{"formula": "monoclinic gallium sesquioxide", "case": "nearest-neighbor H_i–Li_Ga pair, charge 0, spin 1/2, on the Ga site with 4 O at a mean 1.84 Å, about C1 symmetry, nucleus: Ga with 4 O at 1.82 to 1.89 Å, 1.89 Å from the atom with the most spin", "xc": "HSE06", "remark": "the isotropic part lacks core polarization", "⁶⁹Ga isotropic hyperfine coupling [MHz]": -78.9, "b(⁶⁹Ga) (axial hf term, A∥ = a + 2b) [MHz]": 1.33}